Calculated properties

monoclinic BGeNi<sub>4</sub> (C2/c, monoclinic), (010)-oriented surface, treated as non-magnetic
functional: r2SCAN
electron work function: 4.74 eV

MnIr2Ga4 (R-3m), (11-20) surface
functional: r2SCAN
electron work function: 4.75 eV

tetragonal Fe<sub>8</sub>Ir (I4/mmm, tetragonal), (100)-oriented surface
functional: r2SCAN
electron work function: 3.71 eV

orthorhombic Ga<sub>5</sub>Ni<sub>3</sub>Sc<sub>2</sub> (Cmc2<sub>1</sub>, orthorhombic), (010)-oriented surface, treated as non-magnetic
functional: r2SCAN
electron work function: 4.57 eV

orthorhombic Ga<sub>3</sub>Ti<sub>2</sub>Zn (Cmmm, orthorhombic), (151)-oriented surface
functional: r2SCAN
electron work function: 4.21 eV

cubic InRh<sub>7</sub> (Fm-3m, cubic), (110)-oriented surface
functional: r2SCAN
electron work function: 4.57 eV

Ta4NiGa (P4/nbm), (332) surface, no spin
functional: r2SCAN
electron work function: 4.31 eV

rhombohedral Al<sub>5</sub>Mn (R-3c, rhombohedral), (10-14)-oriented surface
functional: r2SCAN
electron work function: 4.19 eV

Sc5Co (Cmcm), (010) surface
functional: r2SCAN
electron work function: 3.63 eV

monoclinic C<sub>3</sub>Nb<sub>2</sub>Zr<sub>2</sub> (C2/m, monoclinic), (101)-oriented surface
functional: r2SCAN
electron work function: 3.64 eV

orthorhombic Ag<sub>2</sub>BaIn<sub>5</sub> (Immm, orthorhombic), (100)-oriented surface
functional: r2SCAN
electron work function: 3.85 eV

C15 Al<sub>2</sub>Ca (Fd-3m, cubic), (210)-oriented surface
functional: r2SCAN
electron work function: 3.40 eV

cubic cadmium(II) selenide (Fm-3m, cubic), (100)-oriented surface
functional: r2SCAN
electron work function: 5.15 eV

full-Heusler Co<sub>2</sub>MnSb, (110)-oriented surface
functional: r2SCAN
electron work function: 4.36 eV

monoclinic CoNiTb<sub>3</sub> (C2/m, monoclinic), (20-1)-oriented surface
functional: r2SCAN
electron work function: 2.77 eV

tetragonal Pd<sub>2</sub>ScSi<sub>2</sub> (I4/mmm, tetragonal), (102)-oriented surface
functional: r2SCAN
electron work function: 4.19 eV